Simulation summary

When a neutral Cu interstitial in ScInO3 (R32) (40-atom cell) is calculated with GGA-PBEsol, the largest displacement of a host atom is 0.280 angstrom.
We ran PBE+D3(BJ) on a neutral Mo interstitial in W2MoReS8 (Pmm2) (24-atom supercell) and found that its largest displacement of a host atom is 1.172 angstrom.
When a neutral O interstitial in TaNbCN (P3m1) (36-atom supercell) is calculated with r²SCAN, the largest displacement of a host atom is 0.152 angstrom.
When a neutral H interstitial in Nb2CN (P3m1) (36-atom cell) is calculated with r²SCAN, the largest displacement of a host atom is 0.123 angstrom.